We ran ωB97X-D3(BJ) on an intermediate in the gas-phase ligand-exchange reaction WHCl5 + BH3 → WH2Cl4 + BH2Cl (singlet spin state, old bonds retained alongside the new) and found that its d(B–Cl) for the bond formed by the reaction is 1.87 angstrom and its Mayer bond order (MBO) of the B–Cl bond created during the reaction is 0.85.